We ran r2SCAN on Fe4CoNi2 [R-3m, rhombohedral] and found that its largest atom-resolved magnetic moment is 3.05 μ_B, its magnetic polarization J is 2.17 T, its absolute DOS spin polarization at EF is 69 % and its energy change from FM to the most stable non-FM ordering is 137 meV per magnetic atom.
We ran Meep, on r²SCAN+rVV10 on AlB2-type VB2 [P6/mmm] and found that its wire-grid extinction ratio (ER) at λ = 248 nm is 28.8 dB and its wire grid polarizer transmission (248 nm) is 44 %.
When the YInO2F2(21-1) surface [P21, monoclinic] is calculated with r2SCAN, the specific surface energy is 1.0 J/m2.
We ran r²SCAN+DMFT at 600 K with a fixed double counting on Mn4Al3Si5 [P4mm, tetragonal] (double counting: fixed, bands: r2scan, kelvin: 600) (remark: with mostly assumed scattering) and found that its κel (DMFT, PM phase, T = 600 K) is 3.9 W/m·K.
We ran DD-RSH-CAM with spin-orbit coupling on RbBiO2 [Pbcn, orthorhombic] and found that its calculated bandgap energy is 4.7 eV.
When Tl2S3 (thallium(III) sulfide) [P63mc, hexagonal] (carriers: both) is calculated with HSE06 with spin-orbit coupling where it matters, at 300 K, the electron density-of-states effective mass (HSE06) is 1.42 m_e and the density of states effective mass of holes calculated with the HSE06 hybrid functional is 3.68 m_e.
We ran Boltzmann equation in PET-OMat, on a structure that the potential relaxed and DFT didn't on Ag4Ni2TeO7 [C2, monoclinic] (temperature: 300) and found that its average phonon thermal conductivity at 300 K from Boltzmann transport with an ML potential is 1.63 W/m·K, its lattice thermal conductivity (LTC) along the highest-LTC direction, MLFF-based BTE, 300 K is 2.29 W/m·K, its lattice thermal conductivity along the least conductive direction at 300 K (BTE, machine-learned potential) is 0.49 W/m·K, its ratio of maximum to minimum directional lattice thermal conductivity at 300 K from the Boltzmann transport equation with a machine learning interatomic potential is 4.65, its isotropic average of κl at 300 K in the absence of isotopic disorder (MLFF-based Boltzmann transport calculation) is 1.66 W/m·K and its mode-averaged relative phonon linewidth ⟨Γ/ω⟩ (MLFF + BTE, 300 K) is 3.98 %.
We ran r2SCAN on Bi5Ge2O12 [C2/m, monoclinic] and found that its theoretical density is 8.68 g/cm³, its energy relative to the most stable decomposition products is 87 meV per atom, its cohesive energy is 4.19 eV atom⁻¹ and its DOS at the Fermi level is 0.12 per eV per atom.
When TiNb3 [Immm, orthorhombic] (spin-orbit: if heavy) is calculated with linear response in r²SCAN, the dimensionless e-ph coupling constant is 1.57.
When NiO2 (nickel dioxide) [Pnnm, orthorhombic] is calculated with r2SCAN, the heat of formation is -0.8 eV atom⁻¹.
When TlGaAlI3 [P21/m] is calculated with r²SCAN+rVV10, the heat of formation is -0.3 eV atom⁻¹.
We ran r²SCAN+rVV10 on HgZnGeS4 [I-4, tetragonal] and found that its magnetic moment per atom is 0.0 μB/atom.